| Crystal | Space group | System | Method | Remark | Result | measured |
|---|---|---|---|---|---|---|
| monoclinic aluminum indium gallium antimonide (AlInGa2Sb4) | Pm | 1 + 1 superlattice | PET-OMat-S (machine-learned potential) | - | ΔH_f -0.12 eV per atom | - |
| BiSbSe2Te | - | sheet | HSEsol | - | calculated bandgap 1.30 eV | - |
| trigonal intermetallic CoPtNi2Cu2 | P3m1 | 1 + 1 superlattice | PET-OMat-S (machine-learned potential) | - | bulk modulus 185 GPa | - |
| MnFeCoNi | Pmmn | 1 + 1 superlattice | DFT (PBEsol) | - | net magnetization 1.91 μB/atom | MnFeCoNi (fcc, Fm-3m): saturation moment per atom 0.19 μB (as-cast, not at 0 K) |
| monoclinic PdBrCl | P2/c | 2 + 2 superlattice | PBE+rVV10L | doubtful | hole effective mass m_h* harmonically averaged over directions 2.104 m0 | - |
| triclinic yttrium tantalum niobium oxide (Y2TaNbO8) | P-1 | 2 + 2 superlattice | SCAN | - | hole effective mass m_h* harmonically averaged over directions 1.797 m0 | - |
| InGaSb2 | P3m1 | 1 + 1 superlattice | DFT (PBEsol) | - | atomic volume 31.4 Å3/atom | - |
| In2Te3 | - | sheet, two layers, turned 180°, Te over Te | rVV10 | - | work function Φ 5.38 eV | - |
| Pt4S3Se4Te | P3m1 | - | HSEsol | - | calculated bandgap 0.00 eV | - |
| chromium selenide (CrSe2) | - | 2D sheet, two layers, parallel, Se over a deeper Se | r2SCAN+rVV10 | - | net magnetization 0.76 μB/atom | - |
| lead bismuth telluride (PbBi2Te4) | - | 2D sheet, two layers, parallel, Te over a deeper Te | DFT-LDA | - | VBM depth below vacuum 5.26 eV | - |
| In4AsPSb2 | P2221 | 2 + 2 superlattice | PET-MAD-S 1.6 (machine-learned potential) | - | ΔH_f -0.27 eV per atom | - |
| ScGaN2 | P3m1 | - | PET-OMAD-S (machine-learned potential) | - | ΔH_f -1.13 eV per atom | - |
| GeSb2Te4 | - | 2D sheet | TPSS | - | calculated direct band gap 0.570 eV | - |
| tetragonal AlGaPAs | P-4m2 | 2 + 2 superlattice | GLLB-SC | - | hole effective mass m_h* harmonically averaged over directions 0.260 m0 | - |
| Si3H | - | 2D sheet, two layers, parallel, H over a hollow | DFT-LDA | - | electron affinity χ 3.96 eV | - |
| monoclinic NbSSe | Cm | - | PBE+D3(BJ) | - | ΔH_f -1.01 eV per atom | - |
| manganese sulfide (MnS2) | - | 2D sheet, two layers, parallel, S over Mn | DFT-LDA | - | net magnetization 0.89 μB/atom | - |
| InGaSSe | - | 2D sheet, two layers, parallel, Se over S | PBE+D3(BJ) | - | electron affinity χ 4.66 eV | - |
| triclinic LaYH2O4 | P-1 | 2 + 2 superlattice | DFT (r2SCAN) | - | ΔH_f -2.85 eV per atom | - |
| monoclinic palladium nickel telluride (PdNiTe4) | P2/m | - | PET-OMat-S (machine-learned potential) | - | ΔH_f -0.29 eV per atom | - |
| orthorhombic platinum nickel silicide (PtNiSi2) | Pmc2_1 | - | DFT (PBE) | - | ΔH_f -0.59 eV per atom | - |
| tin sulfide (SnS2) | - | 2D sheet, two layers, parallel, S over S | hybrid DFT (HSE06) | - | electron affinity χ 5.03 eV | - |
| monoclinic Ga2AlBP4 | Pm | - | DFT (PBE) | - | atomic volume 18.4 Å3/atom | - |